Calculated properties

| Formula | Space group | System | Theory | Remark | Result |
|---|---|---|---|---|---|
| BaRuRhP2 | I-4m2 | (100) surface, 4.0 Å film | hybrid DFT (HSE06) | doubtful | DOS within ~0.2 eV of EF 0.465 states/eV per atom |
| rhombohedral CoRu₅ | R32, no. 155 | (101̄0) surface plane, 5.3 Å slab | DFT (r2SCAN) | doubtful | DOS within ~0.2 eV of EF 1.161 states/eV per atom; spin polarization around the Fermi energy 1.51 %; highest spin magnetic moment among all atomic sites 2.143 μ_B |
| tetragonal Ni₆RhW | I4/mmm, no. 139 | - | DFT (PBEsol) | - | DOS within ~0.2 eV of EF 1.137 states/eV per atom; spin polarization around the Fermi energy -18.07 %; Hill shear modulus 109.0 GPa; polycrystalline Young's modulus (Hill) 285.8 GPa; single-crystal elastic constant C11 370.5 GPa; single-crystal elastic constant C12 193.1 GPa |
| Al₂NiPd₆ | - | (001)-oriented slab, ~12 Å slab cut parallel to {110} of the tetragonal parent structure, with Ga occupying the outermost Al sites | hybrid DFT (HSE06) | - | DOS within ~0.2 eV of EF 0.334 states/eV per atom |
| monoclinic Ca₂Pd₆Sb | C2/m, no. 12 | - | DFT (PBEsol) | - | DOS within ~0.2 eV of EF 0.467 states/eV per atom |
| Ba3LaO4 | Pmn21 | (010) surface, 7.6 Å film | optPBE-vdW | - | DOS within ~0.2 eV of EF 0.301 states/eV per atom |
| Fe3B4 | Immm | (010) surface, 7.4 Å film | DFT (r2SCAN) | - | DOS within ~0.2 eV of EF 0.429 states/eV per atom; spin polarization around the Fermi energy -32.03 %; highest spin magnetic moment among all atomic sites 1.818 μ_B |
| tetragonal La₃ScZn₄ | P4/mmm, no. 123 | (110) surface plane, 9.8 Å slab | DFT (r2SCAN) | - | DOS within ~0.2 eV of EF 1.091 states/eV per atom |
| monoclinic Hf₂N₇Nb₃Zr₂ | C2/m, no. 12 | (100) surface plane, 9.9 Å slab | hybrid DFT (HSE06) | doubtful | DOS within ~0.2 eV of EF 0.362 states/eV per atom |
| CHfSiZr | - | (110)-oriented slab, thickness t ≈ 12 Å (ordered-cell indices), Al substitution at the outermost Si sites | DFT (PBEsol) | - | DOS within ~0.2 eV of EF 0.476 states/eV per atom |
| tetragonal Mg₂Sn₅ | P4/mbm, no. 127 | (101) surface plane, 7.7 Å slab | DFT (r2SCAN) | - | DOS within ~0.2 eV of EF 0.411 states/eV per atom |
| Ta2WMoC4 | P3m1 | - | DFT (PBEsol) | - | DOS within ~0.2 eV of EF 0.402 states/eV per atom; Hill shear modulus 207.8 GPa; polycrystalline Young's modulus (Hill) 519.6 GPa; single-crystal elastic constant C11 606.7 GPa; single-crystal elastic constant C12 211.0 GPa; single-crystal elastic constant C13 161.5 GPa |
| orthorhombic Mg₃PdPt | Cmcm, no. 63 | (001) surface plane, 9.1 Å slab | DFT (r2SCAN) | - | DOS within ~0.2 eV of EF 0.364 states/eV per atom |
| tetragonal AgAuHfZr | P4mm, no. 99 | - | HSEsol | - | DOS within ~0.2 eV of EF 0.424 states/eV per atom; average Fermi velocity 5.423 10⁵ m/s |
| Mo₂Ti | - | (110)-oriented slab, ~11 Å thick, outermost Ti replaced by Ta | DFT (r2SCAN) | doubtful | DOS within ~0.2 eV of EF 0.689 states/eV per atom |
| hexagonal Ga₃RuZr₂ | P6₃/mmc, no. 194 | (101̄0) surface plane, 13.5 Å slab | DFT (PBEsol) | - | DOS within ~0.2 eV of EF 0.852 states/eV per atom |